Computed values

Q: What does transition-state theory on r2SCAN+rVV10 give for the reaction N-H* + HfCpCl3 → N-Hf(C5H5)Cl2* + HCl (HfCpCl3 = trichloro(cyclopentadienyl)hafnium) at a full inhibitor layer of acetylacetone (enol) (bound by Hacac + NH2* → C5H7O2* + NH3; 3.4 per nm²) on amorphous Si3N4 with 4.3 NH2 and 4.3 NH per nm² (1.16 nm² cell, gas at 10 Pa) (remark: not checked against measurements; from a constrained structure, not a true saddle; its edge-sharing tetrahedra may be unusually reactive; one patch of a glass that a learned potential made; the slab has a lower form; with estimated vibrations)?
A: The log10 of the first-order pre-exponential factor for reaction of the adsorbed species in s⁻¹ at 250 °C is 13.1 and the decadic logarithm of the rate coefficient in s⁻¹ for reaction out of the adsorbed state at 250 °C is -45.8.

Q: What does transition-state theory on r2SCAN+rVV10 give for the reaction Ru(tmm)(CO)3 → Ru(tmm)(CO)2* + CO* (Ru(tmm)(CO)3 = tricarbonyl(trimethylenemethane)ruthenium) at a full inhibitor layer of 1-hexyne (bound by BuCCH → C6H9* + ½ H2; 6.3 per nm²), less one molecule per cell, on Ru(0001) (clean surface) (1.57 nm² surface unit cell, gas-phase pressure of 10 Pa) (remark: not checked against measurements; from a constrained structure, not a true saddle; other bonds change too; the top may be a constrained point on the way into the layer; with estimated vibrations)?
A: The log10 of the first-order pre-exponential factor for reaction of the adsorbed species in s⁻¹ at 250 °C is 12.5 and the decadic logarithm of the rate coefficient in s⁻¹ for reaction out of the adsorbed state at 250 °C is -19.1.

Task: estimate the transition-state theory on r2SCAN+rVV10 result for the reaction [C2H3O2]* + Mo(NtBu)2(NMe2)2 → NMe2* + [C2H3O2]Mo(NtBu)2(NMe2) (Mo(NtBu)2(NMe2)2 = bis(tert-butylimido)bis(dimethylamido)molybdenum) at a full inhibitor layer of acetic acid (bound by AcOH + OH* → C2H3O2* + H2O; 3.4 per nm²) on amorphous SiO<sub>2</sub> surface with an OH density of 4.1 nm⁻² (1.45 nm² surface unit cell, gas-phase pressure of 10 Pa) (remark: not checked against measurements; from a constrained structure, not a true saddle; one patch of a glass that a learned potential made; the slab has a lower form; with estimated vibrations).
Answer: log10 of the first-order pre-exponential factor for reaction of the adsorbed species in s⁻¹ at 250 °C 11.4 and decadic logarithm of the rate coefficient in s⁻¹ for reaction out of the adsorbed state at 250 °C -0.5

Task: estimate the transition-state theory on r2SCAN+rVV10 result for the reaction [C5H7O2]* + Mo(cht)(CO)3 → [C5H7O2]Mo(cht)(CO)2* + CO (Mo(cht)(CO)3 = tricarbonyl(cycloheptatriene)molybdenum) at a full inhibitor layer of acetylacetone (enol) (bound by Hacac → C5H7O2* + ½ H2; 2.7 per nm²) on bare W(110) (1.48 nm² cell, gas at 10 Pa) (remark: not checked against measurements; a spectator ligand has slipped on or left its metal; from a constrained structure, not a true saddle; with estimated vibrations).
Answer: log10 of the first-order pre-exponential factor for reaction of the adsorbed species in s⁻¹ at 250 °C 9.4 and decadic logarithm of the rate coefficient in s⁻¹ for reaction out of the adsorbed state at 250 °C -11.7

Q: What does transition-state theory on r2SCAN+rVV10 give for the reaction O-H* + MoCp2H2 → O-MoH2(C5H5)* + CpH (MoCp2H2 = bis(cyclopentadienyl)dihydridomolybdenum) at a full inhibitor layer of aniline (bound by aniline + OH* → C6H6N* + H2O; 4.5 per nm²) on amorphous Al<sub>2</sub>O<sub>3</sub> surface with an OH density of 7.2 nm⁻² (1.11 nm² surface unit cell, gas-phase pressure of 10 Pa) (remark: not checked against measurements; from a constrained structure, not a true saddle; one patch of a glass that a learned potential made; the slab has a lower form; with estimated vibrations)?
A: The log10 of the first-order pre-exponential factor for reaction of the adsorbed species in s⁻¹ at 250 °C is 12.3 and the decadic logarithm of the rate coefficient in s⁻¹ for reaction out of the adsorbed state at 250 °C is -61.7.

Task: estimate the transition-state theory on r2SCAN+rVV10 result for the reaction HexSH → C6H13* + S* + H* (in which further bonds part too; HexSH = hexanethiol) on bare Mo(110) (1.12 nm² cell, gas at 10 Pa) (remark: this method missed its lab check on sticking probabilities; crowded by its periodic images; with estimated vibrations).
Answer: log10 of the first-order pre-exponential factor for reaction of the adsorbed species in s⁻¹ at 250 °C 12.6 and decadic logarithm of the rate coefficient in s⁻¹ for reaction out of the adsorbed state at 250 °C 5.4

Q: What does transition-state theory on r2SCAN+rVV10 give for the reaction [I]* + Hf(NMe2)4 → NMe2* + [I]Hf(NMe2)3 (Hf(NMe2)4 = tetrakis(dimethylamido)hafnium) at a full inhibitor layer of iodoethane (bound by EtI → C2H5* + I*; 2.7 per nm²) on Cu(111) (clean surface) (1.48 nm² surface unit cell, gas-phase pressure of 10 Pa) (remark: not checked against measurements; from a constrained structure, not a true saddle; with estimated vibrations)?
A: The log10 of the first-order pre-exponential factor for reaction of the adsorbed species in s⁻¹ at 250 °C is 9.9 and the decadic logarithm of the rate coefficient in s⁻¹ for reaction out of the adsorbed state at 250 °C is -4.8.

Q: What does transition-state theory on r2SCAN+rVV10 give for the reaction Ru(C6H6)(chd) → Ru(chd)* + C6H6* (Ru(C6H6)(chd) = (benzene)(1,3-cyclohexadiene)ruthenium) at a full inhibitor layer of butanethiol (bound by BuSH → C4H9S* + ½ H2; 5.6 per nm²) on TiN (100), bare (1.78 nm² surface unit cell, gas-phase pressure of 10 Pa) (remark: not checked against measurements; from a constrained structure, not a true saddle; its electronic state is in doubt; the inhibitors move aside, over an unknown barrier; the reference layer relaxed to a lower form; with estimated vibrations)?
A: The log10 of the first-order pre-exponential factor for reaction of the adsorbed species in s⁻¹ at 250 °C is 13.0 and the decadic logarithm of the rate coefficient in s⁻¹ for reaction out of the adsorbed state at 250 °C is -49.0.